Calculated properties

At the r²SCAN level, a neutral zinc-on-lanthanum antisite (Zn_La) (next to 4 Si and 3 Zn) in monoclinic La2ZnSi (space group P2_1/m, No. 11) (supercell of 32 atoms) shows a DOS near E_F (about ±0.4 eV) of 0.816 states/eV per atom.
According to HISS, Gd2CuPtAl8Ge4 (space group C2/m) has a DOS near E_F (about ±0.4 eV) of 0.145 states/eV per atom, a spin polarisation in the vicinity of the Fermi level of 12.58 % and a largest single-site spin moment (m_max) of 7.116 Bohr magnetons.
At the HSE level, a neutral nitrogen vacancy (V_N) (site 2 of 3) in monoclinic Ti7CN6 (space group C2/m, No. 12) (supercell of 42 atoms) shows a DOS near E_F (about ±0.4 eV) of 0.313 states/eV per atom.
At the TPSS level, silicon on the aluminum site (Si_Al) (site 1 of 3) in orthorhombic LaScAl4 (space group Pmma, No. 51) (substitution level 1/16) shows a DOS near E_F (about ±0.4 eV) of 0.531 states/eV per atom.